1. bixbyite In2O3 (space group Ia-3), Mo on In's site next to interstitial F, charge +1, spin 1/2, on the In site with 6 O at a mean 2.19 Å, about C1 symmetry, nucleus: In with 6 O at 2.12 to 2.25 Å, 3.37 Å from the atom with the most spin: HSE06 hybrid DFT (remark: the isotropic part lacks core polarization) ¹¹⁵In HFC tensor principal value closest to zero 97.8 MHz, intermediate-magnitude principal value of the ¹¹⁵In hyperfine tensor 98.1 MHz, principal ¹¹⁵In hyperfine coupling constant of largest magnitude 105 MHz